compound  space group  case  theory  remark  result  experiment
In2Ti6C  Fm-3m  -  r²SCAN  -  ρ 5.851 g/cc; mean distance to the closest neighbouring atom 2.320 Å; unit-cell parameter a 8.436 Å; average nearest-neighbor distance at the 12-coordinate In site 2.983 Å  -
Cu5Mn  Amm2  -  PET-OMat-S (machine-learned potential)  not the ground state; without LO-TO splitting  maximum zone-center phonon frequency (no LO-TO splitting) 251 cm-1  -
W5Ti2  C2/m  +1.6% uniaxial strain along [010]  EAM (force field)  -  volume 16.4 A^3/atom  -
ZnAuAgSiS4  I-4  +2% biaxial strain in the (001) plane, other dimensions held  HSE  -  mean distance to the closest neighbouring atom 2.291 Å; shortest S–neighbor distance in the first coordination shell 2.156 Å; largest S–ligand distance in the first coordination shell 2.586 Å  -
Ir3TaO8  R-3  -  vdW-DF-C09  -  E_f -1.54 eV per atom  -
Pd3MnLa2P4  P-4m2  -  GGA-PBEsol  not the ground state  bulk modulus 124 GPa  -
HfZrTaTe6  R3  -  optB88-vdW  -  volume 30.4 A^3/atom  -
B2PAs  I-42d  +1.6% uniaxial strain along [001]  GGA-PBEsol  -  m_h* (harmonic average over directions) 0.259 m0; strain energy E_s 2.621 meV per atom; uniaxial stress (tension positive) 4.490 GPa  -
La2HoO4Cl  P4/mmm  -  GGA-PBEsol  -  largest local spin magnetic moment μ_spin 3.862 μB  -
Cr2Cu2SbS6  C2/m  spins 120° spiral  GGA-PBEsol  -  electronic DOS in a window of about ±0.4 eV centered on the Fermi energy 0.215 states/eV per atom; largest local spin magnetic moment μ_spin 2.361 μB; E − E(FM start) 142.7 meV per Cr atom  -
Cs2CdPbO4  P-1  -  MACE-MPA-0 (machine-learned potential)  -  volume 18.7 A^3/atom  -
ordered SnReSe2.5Te1.5  P3m1  at 2 GPa  MS-PBEl  doubtful: the average over energy may be far from the value at the Fermi level itself, and can even change the other way  electronic DOS in a window of about ±0.4 eV centered on the Fermi energy 0.545 states/eV per atom  -
MnSe2  P-3m1  spins 120° spiral  LDA  -  largest local spin magnetic moment μ_spin 2.598 μB  MnSe2 (pyrite, Pa-3): ordered moment = 5 μB (for Mn)
CS14  R-3m  -  HSE06+D3(BJ)  -  calculated lowest direct band-gap energy E_dir 3.514 eV  -
CuPtSr2  P63/mmc  -1.5% biaxial strain in the (0001) plane  GGA-PBEsol  -  volume 30.4 A^3/atom  -
Ni4Pd4Fe  I4/mmm  -  EAM (force field)  -  C44 78.08 GPa; isotropic Poisson ratio (VRH) 0.363; v_L (polycrystal) 4.648 km s⁻¹; transverse elastic wave velocity in the polycrystal 2.158 km s⁻¹; Θ_D (elastic) 308.2 K  -